Calculated properties

formula & symmetry & method & remark & result \\
\hline
ScZrMnSi2 & C2/m & r2SCAN & - & Mn–Si nearest-neighbor distance 2.36 Å; Si–Si nearest-neighbor distance 2.39 Å; Sc–Si nearest-neighbor distance 2.74 Å; Zr–Si nearest-neighbor distance 2.79 Å \\
SrCaCrF7 & Pnma & r²SCAN+U & - & average net Bader charge per Sr atom 1.75 e; average net Bader charge per Ca atom 1.70 e; average net Bader charge per Cr atom 2.06 e; average net Bader charge per F atom -0.79 e \\
Mn2CuAu6 & P42/mnm & r²SCAN + spin-orbit coupling & - & MAE density 1.51 MJ/m³; magnetic anisotropy ΔE 0.69 meV per magnetic atom; magnetocrystalline anisotropy field μ₀H_A 5.5 T; hardness parameter κ 2.00; BH_max limit 95 kJ/m³; spin magnetisation 0.69 T \\
ScTiGe & P4/nmm & r2SCAN & - & enthalpy of formation -0.80 eV atom⁻¹ \\
Zr6TaIn5 & Cmmm & r2SCAN & - & real relative permittivity (n² − k²) at 633 nm 3.5; ε″(633 nm) 21 \\
Gd2CuPo2O6(SO4)2 & P-1 & r²SCAN+U & - & S quadrupolar coupling constant C_Q (absolute value) 1.95 MHz; highest-frequency S NQR line 1.00 MHz \\
Mn3Fe2O8 & C2/m & r²SCAN+U shifted to the HSE06 gap & - & index of refraction at 29° to the a-axis for a wavelength of 589 nm 2.29; refractive index along the b axis at 589 nm 2.33; refractive index at 589 nm at 41° to the c axis 2.60 \\
CaAg4Al6 & P-6m2 & r2SCAN & - & wavelength of the dip in reflectivity 520 nm; reflectivity at the dip wavelength 61 % \\
C4S3Cl4 & P-1 & r²SCAN+rVV10 & - & C–C nearest-neighbor distance 1.38 Å; C–Cl nearest-neighbor distance 1.69 Å; C–S nearest-neighbor distance 1.73 Å; S–Cl nearest-neighbor distance 2.07 Å \\
C4H14ClErO9 & C2/c & r²SCAN+rVV10 & - & compression modulus 34 GPa \\
MgCo4Ga3 & R-3m & r2SCAN & - & logarithmic derivative of the magnetic moment with respect to volume 3.92; bulk modulus (K) 133 GPa \\
LuCuAs2 & P4/nmm & r2SCAN & - & elastic tensor component C11 180 GPa; elastic tensor component C12 74.2 GPa; elastic tensor component C13 61.7 GPa; elastic tensor component C33 145 GPa; elastic tensor component C44 42.3 GPa; elastic tensor component C66 57.2 GPa \\
La2Ag5Zn3 & Ibam & r2SCAN & - & DOS at the Fermi level 0.51 per eV per atom \\
Rh2InAl & P4/mmm & r2SCAN & - & per-atom electron population of the occupied Al(3p) states 2.0; occupied Al 3p band center relative to the Fermi level -4.28 eV \\
La3FeC4 & C2/m & r2SCAN & metallic, and in good metals electrons carry most of the heat & ratio of bulk to shear moduli (K/G) 2.55; P-wave velocity V_P 4.66 km/s; v_t 2.37 km/s; average sound velocity 2.65 km/s; Debye temp. 305 K; amorphous limit of the lattice thermal conductivity 0.78 W/(m·K) \\
PbC4O4 & I4_1/amd & r2SCAN & - & average net Bader charge per Pb atom 1.58 e; average net Bader charge per C atom 0.86 e; average net Bader charge per O atom -1.25 e \\
Na2LiAlSb2 & Ibam & r²SCAN + spin-orbit coupling & - & spin-orbit-induced spin splitting in the valence band 0.00 meV; spin-splitting parameter α of the valence band 0.00 eV Å; SOC-induced conduction-band spin splitting 0.00 meV; spin-splitting parameter α of the conduction band 0.00 eV Å \\
La6RuIr2Au & R3 & r2SCAN & - & Fermi-level DOS projected onto La 5d orbitals (per eV per La atom) 0.67; Fermi-level DOS projected onto La 4f orbitals (per eV per La atom) 0.069; Fermi-level DOS projected onto Ru 4d orbitals (per eV per Ru atom) 0.23; Fermi-level DOS projected onto Ir 5d orbitals (per eV per Ir atom) 0.14; Fermi-level DOS projected onto Au 5d orbitals (per eV per Au atom) 0.049 \\
AgAuSb4 & P2_1/c & r²SCAN+rVV10 & - & Au–Sb nearest-neighbor distance 2.77 Å; Ag–Sb nearest-neighbor distance 2.79 Å \\
Na2Hg(SO4)2 & C2/c & r2SCAN & - & m_e* 0.70 m₀ \\
BaNbV2O8 & C2/m & r2SCAN & - & Curie point T_c 94 K; mean-field critical temperature 321 K; Θ_CW 318 K; bandwidth of the spin-wave dispersion 921 meV \\
Zr2Pd2Al & C2/c & r2SCAN & - & optical absorption per unit volume of a small spherical particle in water between 400 and 700 nm 18 μm²/μm³; optical absorption per unit volume of a small spherical particle in water between 700 and 1350 nm 4.7 μm²/μm³ \\
Rb4SrBr6 & R-3c & r²SCAN+rVV10 & - & energy offset between the first and second valence bands 0.00 eV \\
Mg3Ni4P4 & Immm & r2SCAN & - & enthalpy of formation -0.61 eV atom⁻¹ \\